Simulation summary

Pd₅AgSe (P4/mmm, #123) by PBEsol+DMFT => largest lasting moment of a d shell in the paramagnet 0.024 μB, largest instantaneous moment of a d shell 0.713 μB, mass enhancement of the quasiparticles 1.065
Ag₂AlInO₄ (P2/m, #10) by revM11 => calculated smallest direct gap 8.123 eV
TaZnGa₂ (P4/mmm, #123) by LDA (remark: doubtful) => mean Fermi velocity 6.040 10⁵ m/s
AlGaS2Se (Cm) by PET-OMat-S (machine-learned potential) => lowest optical phonon at the zone centre (negative if imaginary) 57.31 cm⁻¹
Ba₂Fe₂OSe₂Cl₂ (I4/mmm, #139) by LDA (remark: doubtful: it includes the strain energy of another functional's geometry) => formation energy -1.45 eV/atom
YAuSi (P6₃/mmc, #194) by OFR2 => density of states within about 0.2 eV of the Fermi level 0.389 states/eV per atom
VWRh10 (Imm2) by GGA-PBEsol => calculated band gap 0.00 eV
Sc₆PtTe₂ (P-62m, #189) by PET-OMAD-S (machine-learned potential) => volume 21.5 Å³/atom
Ca₂MgPt₄Ge₃ (P-4m2, #115), (110) plane strained biaxially by -2% by r²SCAN => volume 18.9 Å³/atom
C₆H₆IP (P2₁/m, #11) by r²SCAN+D3(BJ) => mean electron effective mass 1.30 m_e
MgCu2F8 (I422) by HSE => formation energy -1.93 eV/atom
SnTaMoS₆ (P3m1, #156) by M06-SX => density of states within about 0.2 eV of the Fermi level 0.179 states/eV per atom
Ni₂CuAl₆ (Immm, #71) by r²SCAN => density 4.159 g/cm³, mean distance to the nearest neighbour 2.440 Å, lattice constant a 4.003 Å, lattice constant b 5.680 Å, lattice constant c 12.04 Å, mean distance from the Ni site to its 8 nearest neighbours 2.438 Å
Mg₂SnTe₃ (P-3m1, #164) by r²SCAN => elastic constant C44 32.13 GPa, Poisson's ratio (Hill average) 0.255, longitudinal speed of sound in a polycrystal 3.989 km/s, transverse speed of sound in a polycrystal 2.286 km/s, elastic Debye temperature 247.5 K
NbS₂H (R3m, #160) by optB88-vdW => hole mass (harmonic mean over directions) 0.910 m_e
Ba₃Mn₂FeO₉ (P3m1, #156), (0001) plane strained biaxially by -0.75% by r²SCAN => density of states within about 0.4 eV of the Fermi level 0.444 states/eV per atom, spin polarisation near the Fermi level 30.63 %, largest spin moment on one atom 3.534 μB, energy relative to the unstrained cell 1.702 meV/atom, mean in-plane stress, positive in tension -2.625 GPa
C₁₀H₁₂N₂O₈S₂ (P-1, #2) by HISS => calculated smallest direct gap 5.510 eV
WMoRu₅Ag (Amm2, #38), ε_biax = +2.4% in the (001) plane, all other strains zero by r²SCAN => energy relative to the unstrained cell 32.41 meV/atom, mean in-plane stress, positive in tension 14.47 GPa
NaAs₃O₄Br₂ (Amm2, #38) by GGA-PBEsol => mean electron effective mass 0.38 m_e
In₃AlN₃As (Pm, #6), (100) plane strained biaxially by -1.2% by LDA => energy relative to the unstrained cell 3.589 meV/atom, mean in-plane stress, positive in tension -2.911 GPa
MgSnP₂O₈ (C2/m, #12), (010) plane strained biaxially by -1% by r²SCAN => longest distance from Mg to its first shell of neighbours 2.182 Å, strain normal to the (010) plane 0.445 %
HfTi2S6 (C2/m), on the lattice of HfZr2S6 by vdW-DF-cx (remark: doubtful) => mean electron effective mass 1.09 m_e
C₂N₄O₄Se₃ (C2/c, #15), lattice parameters set to C₂N₄O₄S₃ values by r²SCAN+D3(BJ) => calculated band gap 1.18 eV
In₆GaSb₇ (R3, #146) by HSE => calculated band gap 0.31 eV